First-principles data

When La2Ru3Pt3B4 (lanthanum ruthenium platinum boride) (space group P6/mmm) (-3% biaxial (10-10) strain at constant perpendicular cell length) is calculated with GGA-PBEsol, the density of states within about 0.4 eV of the Fermi energy is 0.419 states/eV per atom, the strain energy is 43.43 meV per atom and the direction-averaged in-plane stress σip (positive for tension) is -17.93 GPa.